Calculations on trigonal In2Ga3AlP6 in P3m1 with DFT (r2SCAN) yield a density of 4.081 g/cm³, an average nearest-neighbor distance ⟨dNN⟩ of 2.395 Å, a unit cell dimension a of 3.951 Å, a cell length c of 19.62 Å and an average P-site bond length (4 nearest neighbors) of 2.432 Å.
Calculations on Ta2NbBiO10 in Amm2 with DFT-PBE yield a density of 5.394 g/cm³, an average nearest-neighbor distance ⟨dNN⟩ of 1.903 Å, a unit cell dimension a of 7.254 Å, a unit-cell parameter b of 7.238 Å, a cell length c of 9.660 Å and an average Bi-site bond length (3 nearest neighbors) of 2.035 Å.
With rev-vdW-DF2, we obtain for trigonal GeBiSb3S7 in P3m1 a density of 5.046 g/cm³, an average nearest-neighbor distance ⟨dNN⟩ of 2.719 Å, a unit cell dimension a of 3.922 Å, a cell length c of 21.52 Å and a mean radius of the first coordination shell around the sulfur site of 2.790 Å.
With DFT-PBE, we obtain for trigonal Mg3Hg2ZnTe6 in P3m1 a density of 5.265 g/cm³, an average nearest-neighbor distance ⟨dNN⟩ of 2.794 Å, a unit cell dimension a of 4.589 Å and an average Mg-site bond length (4 nearest neighbors) of 2.811 Å.
Calculations on tetragonal K2PdF4 in I4/mmm with DFT-PBEsol yield a density of 3.660 g/cm³, an average nearest-neighbor distance ⟨dNN⟩ of 2.228 Å, a unit cell dimension a of 4.302 Å, a cell length c of 12.78 Å and an average Pd-site bond length (6 nearest neighbors) of 2.122 Å.
Calculations on hexagonal Zn2SSe in P6_3mc with DFT-PBE yield a density of 4.590 g/cm³, an average nearest-neighbor distance ⟨dNN⟩ of 2.392 Å, a unit cell dimension a of 3.951 Å, a cell length c of 12.94 Å and an average Zn-site bond length (4 nearest neighbors) of 2.423 Å.
Calculations on tetragonal Al2Sn in I4/mmm with DFT-PBE yield a density of 4.600 g/cm³, an average nearest-neighbor distance ⟨dNN⟩ of 2.916 Å, a unit cell dimension a of 3.072 Å, a cell length c of 13.21 Å and an average Sn-site bond length (12 nearest neighbors) of 3.177 Å.
With DFT-PBEsol, we obtain for InGaAsSb in Pmm2 a density of 5.573 g/cm³, an average nearest-neighbor distance ⟨dNN⟩ of 2.582 Å, a unit cell dimension a of 4.285 Å, a unit-cell parameter b of 4.323 Å, a cell length c of 6.132 Å and an average As-site bond length (4 nearest neighbors) of 2.584 Å.